Calculated properties

Calculations on Tc on Mg's site in MgO in Fm-3m (charge +1, spin 1, about D4h symmetry) with DD-PBE0 on HSE06 geometries yield a spin population summed over all Mg atoms of 0.01 electrons, a spin population summed over all O atoms of 0.33 electrons and a spin population summed over all Tc atoms of 1.66 electrons.